First-principles data

| compound | symmetry | case | functional | remark | result |
|---|---|---|---|---|---|
| amorphous gallium zinc oxide with an atomic Ga:Zn ratio of 1:2 | - | O atom (bonded to 1 Ga and 2 Zn; 2.76 Å from the defect) at an O vacancy holding two H (charge +2; as one H on metal and a hydroxyl; the missing O was bonded to 1 Ga and 3 Zn; nearest metals Ga at 1.7 Å, Zn at 2.1 Å, Zn at 2.3 Å, Zn at 2.9 Å and Ga at 3.4 Å) | HSE06 on r2SCAN geometries | such values missed their lab check; a learned potential made the glass | oxygen-17 quadrupolar coupling C_Q 3.48 MHz |
| quartz (silica) | P3221, no. 154 | nearest-neighbor Ge_Si–v_O pair, total magnetic moment 0 μB for q = +2 and 1 μB for q = +1 | DD-r2SCAN | one charge is never the lowest (negative U); an unsure charge correction | (2+/1+) thermodynamic transition level above the valence band edge 3.87 eV; (2+/1+) thermodynamic transition level below the conduction band edge 6.71 eV |
| anatase TiO2 co-doped with 1 Ga and 1 V on Ti sites per 16 formula units | - | energetically most favorable arrangement found, stress-free cell (P1), referred to ideal anatase axes with a ≤ b, mechanically clamped single-domain response at 0 K | r2SCAN+rVV10 with PBEsol's Born charges and ε∞ | this method missed its lab check; the cell is polar, so this may be a frozen ferroelectric's response | average static permittivity ⟨ε_s⟩ 44.1; static ε_r (E ∥ a) 53.1; b-axis static k value 47.9; static ε_r along c 31.2 |
| amorphous indium gallium oxide with an atomic In:Ga ratio of 1:2 | - | O atom (bonded to 1 In and 2 Ga at 1.84 to 2.09 Å), quenched, defect-free, sample ID 5 | r²SCAN | such values missed their lab check; a learned potential made the glass | oxygen-17 quadrupolar coupling C_Q 5.41 MHz; electric-field-gradient (EFG) asymmetry η 0.51 |
| one N atom on free-standing monolayer h-BN with a four-atom hole (one N and its three neighbours) whose 6 rim atoms each carry one H | - | - | r2SCAN+rVV10 | not checked against measurements | further energy gain over its best ordinary site (at a site where it displaces an atom of the sheet, at coarser settings) 0.89 eV |
| MoSi2 | I4/mmm | cleavage through a sheet of In on Si sites in the (001) plane, C11b structure, 2.44 In per nm² or 1 per 4 primitive cells of the plane, neutral cell, cut between atomic planes 1.33 Å apart, with Si outermost on both sides | RPBE on rescaled r2SCAN geometries | not checked against measurements; may be of another magnetic state | W_sep(with In) − W_sep(pure) per In atom for rigid cleavage -1.68 eV; ideal cleavage strength (rigid separation, estimated at the opening where the r2SCAN stress peaks) 27.0 GPa; peak traction change Δσ_max/σ_max,0 relative to the pure crystal (estimated at the r²SCAN peak opening) -16.3 % |
| freestanding (201)-oriented antipolar Pbca Hf0.5Zr0.5O2 thin film with a thickness of 8 cation layers | - | indices defined for lattice constants 10.0, 5.2, 5.1 Å, hafnium and zirconium occupying alternate planes, double-sided adsorption with 6 H2O per side in a 75 Å² cell | r2SCAN+rVV10 | not checked against measurements; some molecules are loosely bound and turn easily; sensitive to the arrangement of H | cation interlayer distance d_7,8, counted from the higher-vacuum-level face 1.685 Å |
| indium gallium zinc oxide | R3m, no. 160 | point defect Pt_Zn, ordered configuration, +2 charge state, 2 unpaired spins, carrier scattering excluded, defect density 1e20 cm⁻³ | r2SCAN + T-matrix and Boltzmann transport | this method missed its lab check on dopants that give free carriers; leaves out scattering by the defect's spin or reorientation; the real, disordered material conducts heat much less well | mean inverse phonon lifetime at 1.5 THz from the defect mass difference alone 5.0 ns⁻¹ |